Ge₄As₂Te₇ in R3̄m, No. 166, electron carriers
functional: r²SCAN + spin-orbit coupling
remark: The undoped crystal's own electrons and holes change the coefficient by 10 μV/K or more up to 10¹⁹ per cm³ at 300 K, up to 10²⁰ at 600 K and up to 10²⁰ at 900 K, and the second set's often at heavier doping and lower temperature too. Those values, of which some even have their sign reversed, hang on the gap, and on giving electrons and holes the same relaxation time. r2SCAN can close a real gap
maximum S²σ/τ at 300 K for abs(S) ≥ 100 μV/K: 8.6 ×10¹⁰ W/(m K² s)

LaCr4N4 in I4/m
functional: r²SCAN + spin-orbit coupling
m_orb(Cr) for M ∥ c: -0.018 μB

intermetallic Hf₂CoRh in P4/mmm, No. 123
functional: r²SCAN + spin-orbit coupling
orbital moment μL of Rh for spins parallel to the a axis: 0.014 μB

Y(NH3)(BH4)3 in Cmc21, holes
functional: HSE06 + spin-orbit coupling
maximum power factor divided by relaxation time at 600 K: 26 ×10¹⁰ W/(m K² s)
maximum power factor divided by relaxation time at 900 K: 32 ×10¹⁰ W/(m K² s)

W3MoSe8 in P-6m2
functional: r²SCAN + spin-orbit coupling
remark: The undoped crystal's own electrons and holes change the coefficient by 10 μV/K or more up to 10¹⁸ per cm³ at 900 K, and the second set's often at heavier doping and lower temperature too. Those values hang on the gap, and on giving electrons and holes the same relaxation time. r2SCAN usually makes a gap too narrow. HSE06 gives these bands a gap of 1.31 eV
intrinsic σ/τ along c at 600 K: 0.00013 ×10¹⁸ per Ω m s
intrinsic σ/τ along c at 900 K: 0.0054 ×10¹⁸ per Ω m s

Na₂CaPuCl₈ (sodium calcium plutonium chloride) in P2/m, No. 10
functional: r²SCAN+rVV10
bandgap calculated with spin–orbit coupling (SOC): 0.99 eV

K₃AuSe₂ (potassium gold selenide) in R3̄c, No. 167
functional: r²SCAN+rVV10
principal EFG component Vzz at the Au site: -54.4 ×10²¹ V/m²
η of the EFG at Au: 0.00

MgNb₂O₄ (magnesium niobium oxide) in Pbcm, No. 57
functional: HSE06 + spin-orbit coupling
Seebeck coefficient S of the undoped material at 900 K: 319 uV/K

BaSrIrO4 in I4mm
functional: r2SCAN
modulus of the Ir atomic spin moment with SO coupling: 0.21 μB
net spin magnetic moment including spin–orbit interaction: 0.46 μB per formula unit

Cu₂CdSnSe₃S in Cm, No. 8, nickel substituting for tin
functional: HSE06
(-/2-) double acceptor level above the valence band: 0.57 eV
(-/2-) double acceptor level below the conduction band: 0.17 eV

KCrZrS₄ (potassium chromium zirconium sulfide) in Pm, No. 6
functional: r²SCAN + spin-orbit coupling
orbital moment μL of Cr with magnetisation parallel to [103]: -0.016 μB
Cr orbital moment for magnetization along the b axis: -0.015 μB

AuAsF₆ in Ia3̄, No. 206, Mössbauer hyperfine parameters of 197Au
functional: r2SCAN
quadrupole splitting ΔEQ of Au: 1.01 mm/s
principal EFG component Vzz at the Au site: 9.49 ×10²¹ V/m²
η of the EFG at Au: 0.00

La2O2Se in P-3m1, N on O's site, in the growth that favours it most
functional: r²SCAN with HSE06 band edges
E_form (EF at midgap): 0.45 eV

Sr₂ZnIrO₆ (strontium zinc iridium oxide) in I4/m, No. 87
functional: r2SCAN
principal EFG component Vzz at the Ir site: 2.24 ×10²¹ V/m²
η of the EFG at Ir: 0.00
absolute value of the nuclear quadrupole coupling constant of iridium: 44.2 MHz
highest ν_NQR(Ir): 22.1 MHz

rhombohedral Ni₃S₂(101̄1) on perovskite KMgH₃(100)
functional: r²SCAN+rVV10
remark: this method failed a lab check: work of separation
work of separation: 1.15 J/m²

intermetallic Nb₁₂IrAl₃ in Pmmm, No. 47
functional: r2SCAN
principal EFG component Vzz at the Ir site: 0.74 ×10²¹ V/m²
η of the EFG at Ir: 0.41
absolute value of the nuclear quadrupole coupling constant of iridium: 14.6 MHz
highest ν_NQR(Ir): 7.51 MHz

intermetallic PtCuGa in P3m1, No. 156
functional: r2SCAN
principal EFG component Vzz at the Pt site: -7.30 ×10²¹ V/m²
η of the EFG at Pt: 0.00

intermetallic PtCu₄Au₂ in I4/mmm, No. 139, Mössbauer hyperfine parameters of 197Au
functional: r2SCAN
quadrupole splitting ΔEQ of Au: -2.68 mm/s
principal EFG component Vzz at the Au site: -23.5 ×10²¹ V/m²
η of the EFG at Au: 0.69

intermetallic Ba₂MgBi₂ in Cmc2₁, No. 36
functional: HSE06 + spin-orbit coupling
undoped thermopower at 300 K with ∇T along a: -75 uV/K

α-TiNBr in Pmmn, Fe on Ti's site
functional: HSE06
(-/2-) double acceptor level above the valence band: 1.53 eV
(-/2-) double acceptor level below the conduction band: 0.07 eV

intermetallic Ti₅CrMn₄ in P4/mmm, No. 123
functional: r2SCAN
orbital-resolved DOS at EF for Ti 3d (eV⁻¹ per Ti atom): 0.47
orbital-resolved DOS at EF for Cr 3d (eV⁻¹ per Cr atom): 0.21
orbital-resolved DOS at EF for Mn 3d (eV⁻¹ per Mn atom): 0.83

Ba₆AgP (barium silver phosphide) in P3̄1c, No. 163
functional: r2SCAN
n(Ba 5p) per atom summed over filled states: 6.0
centroid of the occupied Ba 5p PDOS (EF = 0): -14.61 eV
n(Ag 4d) per atom summed over filled states: 9.9
centroid of the occupied Ag 4d PDOS (EF = 0): -4.94 eV
n(P 3p) per atom summed over filled states: 5.0
centroid of the occupied P 3p PDOS (EF = 0): -2.07 eV

Ba2AuZn6Al in C2/m
functional: r2SCAN
principal EFG component Vzz at the Au site: 11.8 ×10²¹ V/m²
η of the EFG at Au: 0.81

RbBa₂CeBr₈ (rubidium barium cerium bromide) in P2/m, No. 10
functional: r²SCAN+U shifted to the HSE06 gap
long-wavelength index of refraction: 1.60
ε∞: 2.57
index of refraction at 589 nm: 1.62
zero-frequency electronic birefringence Δn(0): 0.033
birefringence Δn at 589 nm: 0.034
constringence: 51